Simulation summary

When S2 Zr1 [#227] is calculated with r²SCAN, the E(VB) − E(VB−1) is 0.00 eV.
When Br6 Li1 Mn1 Rb2 [#164] is calculated with r²SCAN, the average spin moment ms per Mn site including the moments it induces is 3.99 μB.
When Cu1 Ir5 Ti4 [#123] is calculated with r²SCAN, the per-atom electron population of the occupied Ti(3d) states is 2.8, the mean energy of the filled titanium 3d states measured from the Fermi level is -3.33 eV, the per-atom electron population of the occupied Ir(5d) states is 8.0, the mean energy of the filled iridium 5d states measured from the Fermi level is -3.76 eV, the per-atom electron population of the occupied Cu(3d) states is 9.7 and the mean energy of the filled copper 3d states measured from the Fermi level is -2.92 eV.
We ran r2SCAN+U on Cr1 O3 W1 [#14] and found that its electron effective mass mn* (density of states) is 6.7 m_e, its effective density of states at the conduction band edge at 300 K is 4.3e+20 cm^-3, its separation between the lowest conduction band and the next one of the same spin is 0.00 eV, its hole effective mass is 15 m_e, its mh* (DOS) is 16 m_e and its effective DOS Nv (T = 300 K) is 1.6e+21 cm^-3.
When C14H12N6S2 [P-1] is calculated with r2SCAN+rVV10, the convex hull distance ΔE_hull is 275 meV atom⁻¹, the cohesive energy per atom is 4.94 eV/atom and the mass density is 1.55 g cm⁻³.
When cubic Laves phase ScFe2 is calculated with r²SCAN, the heat of formation is -0.16 eV/atom.
We ran r²SCAN on Ni1 Pd1 V2 [#123] and found that its mean atomic volume is 13.0 Å3/atom.
When BaPd2Si [P63/mmc] is calculated with r²SCAN, the unscreened Drude plasma frequency ħω_p is 5.75 eV, the smallest principal value of unscreened ħω_p is 1.24 eV, the energy of the lowest plasmon mode is 10.78 eV, the −ε′/ε″ (633 nm) is 0.35, the percentage of solar radiation absorbed by an opaque slab is 39 % and the luminous transmittance of a 10 nm thick film is 44 %.
When Tl2Ge2S5 [C2/c] is calculated with r2SCAN+rVV10, the elastic constant C46 is 1.7 GPa.
When ordered HgSe0.5S0.5 [#115] is calculated with r2SCAN+rVV10, the mean atomic volume is 27.3 Å3/atom.
We ran r²SCAN on Ir1 Pt1 V1 Zn1 [#99] and found that its absolute value of eQV_zz/h at the zinc nucleus is 2.14 MHz and its Zn NQR frequency ν_NQR (highest line) is 0.641 MHz.
We ran r²SCAN on Zr3GeB [Cmcm] (remark: metallic, and in good metals electrons carry most of the heat) and found that its Pugh ratio (K/G) is 1.84, its longitudinal sound velocity is 5.92 km s⁻¹, its transverse sound velocity is 3.32 km s⁻¹, its vm is 3.70 km s⁻¹, its Debye temperature θD is 418 K and its minimum lattice thermal conductivity is 1.0 W m-1 K-1.
We ran r2SCAN+rVV10 on C4H8N12O6 [#14] and found that its E(VB) − E(VB−1) is 0.07 eV.
We ran r2SCAN+rVV10 shifted to the HSE06 gap on Sc2 Te3 [#12] and found that its long-wavelength index of refraction is 3.27, its optical permittivity ε_opt is 10.7, its real part of the complex refractive index at 589 nm is 4.41, its optical birefringence (λ → ∞) is 0.075, its birefringence value (Δn) at λ = 589 nm is 0.397 and its optical absorption edge at 1 μm⁻¹ (direct transitions only) is 1.59 eV.
We ran r²SCAN on O9 Se2 V2 [#14] and found that its electron effective mass along a is 3.9 m_e and its electron effective mass along the b axis is 13 m_e.
We ran r2SCAN+rVV10 on C6H12N2O5 [#15] and found that its E(VB) − E(VB−1) is 0.00 eV.
We ran r²SCAN on Au1 In2 Li8 [#166] and found that its D(EF) is 0.30 per eV per atom.
We ran r²SCAN on Ga1 Ni4 Sc2 Si3 [#115] and found that its interband ε2 at 3 eV is 13 and its interband ε2 at 5 eV is 7.6.
When Mn1 S2 Sn1 [#166] is calculated with r²SCAN, the maximum ρλ over the transport axes is 19.7 ×10⁻¹⁶ Ω m² and the degree of transport spin polarisation is 11 %.
When SrNi3 [Pmmn] is calculated with r²SCAN, the D(EF) is 0.68 per eV per atom.
We ran r²SCAN on In5 Zn1 [#187] and found that its optical dielectric constant (real part, 633 nm) is -45 and its ε″(633 nm) is 12.
When Tl2BiAuCl6 [P1] is calculated with r2SCAN+rVV10, the heat of formation is -1.03 eV/atom.
When Cs2 K1 O7 U2 [#63] is calculated with r2SCAN+U, the valence band edge splitting ΔEv between spin channels is 0.84 eV and the opposite-spin conduction band edge above the CBM is 0.04 eV.
We ran r2SCAN+U on low-temperature tetragonal (LTT) Nd2NiO4 and found that its Pugh ratio (K/G) is 2.82, its longitudinal sound velocity is 5.41 km s⁻¹, its transverse sound velocity is 2.66 km s⁻¹, its vm is 2.98 km s⁻¹, its Debye temperature θD is 376 K and its minimum lattice thermal conductivity is 1.1 W m-1 K-1.